Calculated properties

At the PW91 level, FePtNi2 [P3m1] shows a density of states within about 0.2 eV of the Fermi energy of 1.184 states/eV per atom, a Fermi-surface average of vF of 2.614 10⁵ m/s, a spin polarization near the Fermi level of -67.29 % and a maximum spin magnetic moment on a single atom of 2.779 μB. At the RPBE level, GePb3C3Sn [Pm] (-2% biaxial strain in the (100) plane) shows a density of states within about 0.2 eV of the Fermi energy of 0.175 states/eV per atom. According to PBE+rVV10L, a sheet of MoTiS2Te2 has a density of states within about 0.2 eV of the Fermi energy of 0.859 states/eV per atom. At the LAK level, LaPd2Ga3 [P6/mmm] (+2.4% biaxial strain in the (10-10) plane) shows a density of states within about 0.2 eV of the Fermi energy of 0.374 states/eV per atom. According to PBE, MoSiC2 [P3m1] (+0.8% biaxial strain in the (0001) plane) (remark: doubtful) has a density of states within about 0.2 eV of the Fermi energy of 0.290 states/eV per atom. At the optB88-vdW level, HfWC2 [R-3m] shows a density of states within about 0.2 eV of the Fermi energy of 0.284 states/eV per atom and a Fermi-surface average of vF of 5.994 10⁵ m/s. According to PBE, NaZnSn [P6_3/mmc] has a density of states within about 0.2 eV of the Fermi energy of 0.320 states/eV per atom. According to LDA, MnPtNi6 [P4/mmm] (at 5 GPa) has a density of states within about 0.2 eV of the Fermi energy of 1.604 states/eV per atom, a spin polarization near the Fermi level of -34.96 % and a maximum spin magnetic moment on a single atom of 2.938 μB. According to PBEsol, MgGeN2 [P-6m2] (remark: doubtful) has a density of states within about 0.2 eV of the Fermi energy of 0.085 states/eV per atom. According to PW91, rock salt YbSe [Fm-3m] has a density of states within about 0.2 eV of the Fermi energy of 0.681 states/eV per atom and a Fermi-surface average of vF of 1.195 10⁵ m/s. According to LAK, breithauptite (NiSb) [P63/mmc] (+2% uniaxial strain along [0001]) has a density of states within about 0.2 eV of the Fermi energy of 0.450 states/eV per atom, a Fermi-surface average of vF of 6.634 10⁵ m/s, a total energy per atom referenced to zero strain of 3.323 meV atom⁻¹ and a tension-positive uniaxial stress of 2.796 GPa. According to LDA, hcp Ru [P6_3/mmc] (+2% biaxial strain in the (0001) plane) has a density of states within about 0.2 eV of the Fermi energy of 0.817 states/eV per atom, a Fermi-surface average of vF of 6.374 10⁵ m/s, a total energy per atom referenced to zero strain of 23.15 meV atom⁻¹ and a half-trace of the in-plane stress tensor (compression negative) of 13.43 GPa. At the PBEsol level, TiNbO4 [I-4m2] shows a density of states within about 0.2 eV of the Fermi energy of 0.614 states/eV per atom, a spin polarization near the Fermi level of 64.13 % and a maximum spin magnetic moment on a single atom of 0.367 μB. At the WC level, TaRuCoAl [P4mm] (+1.5% biaxial strain in the (001) plane) shows a density of states within about 0.2 eV of the Fermi energy of 0.520 states/eV per atom and a Fermi-surface average of vF of 3.286 10⁵ m/s. According to PBE+D3(BJ), ordered Ga2S1.5Se1.5 [P2/m] (remark: doubtful) has a density of states within about 0.2 eV of the Fermi energy of 0.178 states/eV per atom. According to PBEsol, MnFe2Co3 [Pmmm] (remark: doubtful) has a density of states within about 0.2 eV of the Fermi energy of 1.489 states/eV per atom, a spin polarization near the Fermi level of 4.87 % and a maximum spin magnetic moment on a single atom of 2.008 μB.